Calculated properties

Pd, Re at a substitutional site (Re_Pd), 12.5% Re doping by HSE06 (remark: doubtful) → total spin moment per cell 2.034 μ_B
orthorhombic NaAgF₄ (No. 69), Mg-for-Na substitution (Mg_Na), 1/4 substitution by PBEsol (remark: doubtful: it relaxed to a cell whose proportions differ from the given one's by over 8%) → total spin moment per cell 0.778 μ_B, largest local magnetic moment (spin contribution) 0.166 μ_B
Fe2B2O5 (P-1), Zn-on-B substitution (site 1 of 2), site fraction 1/8 by HSE06 → total spin moment per cell 33 μ_B, largest local magnetic moment (spin contribution) 3.958 μ_B
trigonal ZrSn₄S₇Se₃ (No. 156), P-for-Se substitution (P_Se) (site 1 of 3), 1/9 substitution by vdW-DF-cx (remark: doubtful: the moment doesn't fit the electron count, so bands are partly filled on this k-mesh) → total spin moment per cell 0.563 μ_B, largest local magnetic moment (spin contribution) 0.090 μ_B
trigonal KNiRhCl₆ (No. 149), neutral Ni-on-Cl antisite (Ni_Cl), 27-site supercell by PBEsol (remark: doubtful) → total spin moment per cell 6.999 μ_B
monoclinic Sc₃PdAg₃O₈ (No. 12), neutral missing Sc atom (v_Sc) (site 2 of 2), 30-site supercell by r²SCAN+rVV10 → total spin moment per cell 3 μ_B, largest local magnetic moment (spin contribution) 0.649 μ_B
Al7As4Sb3 (Imm2), neutral Al vacancy (site 1 of 4), 28-atom cell by r2SCAN (remark: doubtful) → total spin moment per cell 0.406 μ_B, largest local magnetic moment (spin contribution) 0.125 μ_B
triclinic Ga₂Al₅P₄As₃ (No. 1), neutral missing Al atom (v_Al) (site 5 of 5), 28-site supercell by LDA (remark: doubtful: the moment doesn't fit the electron count, so bands are partly filled on this k-mesh) → total spin moment per cell 0.664 μ_B, largest local magnetic moment (spin contribution) 0.188 μ_B
Cd4Al6O12Te (I-43m), neutral Cd vacancy, 46-atom cell by r²SCAN+rVV10 → total spin moment per cell 2 μ_B, largest local magnetic moment (spin contribution) 0.556 μ_B
beta-GaS (No. 194), Cr-for-Ga substitution (Cr_Ga), 1/16 substitution by rev-vdW-DF2 → total spin moment per cell 2.992 μ_B, largest local magnetic moment (spin contribution) 2.778 μ_B
trigonal IrCoPbO₆ (No. 149), neutral native O interstitial (Oᵢ), 27-site supercell by PBEsol (remark: doubtful: the cells may be in different spin or electronic states, so their differences needn't come from the stated change) → total spin moment per cell 1.089 μ_B
rhombohedral CaMgTi₂O₆ (No. 146), Cu-for-Mg substitution (Cu_Mg), 1/4 substitution by HLE17 → total spin moment per cell 1 μ_B, largest local magnetic moment (spin contribution) 0.541 μ_B